DFT results

| formula | space group | case | functional | calculated HOMO-LUMO gap [eV] |
|---|---|---|---|---|
| Ba3KO9Ru2 | P63/mmc | neutral O_i, supercell size: 30 atoms | DFT (LDA) | 0.000 |